Calculated properties

When Rh3PtB4 [No. 21] is calculated with r2SCAN+SOC (remark: doubtful: it includes the strain energy of another functional's geometry), the mixing enthalpy with respect to I4/mmm PtB and I4/mmm RhB is 25.76 meV atom⁻¹.
When PtRhB2 [No. 22] is calculated with r²SCAN (remark: doubtful: the cell and its end members may not have kept one structure), the mixing enthalpy with respect to I4/mmm PtB and I4/mmm RhB is -8.396 meV atom⁻¹.